{"formula": "hexagonal HfCrN2", "sg": "P-6m2", "xc": "PBEsol", "mean Fermi velocity ⟨v_F⟩ [10⁵ m/s]": 1.619}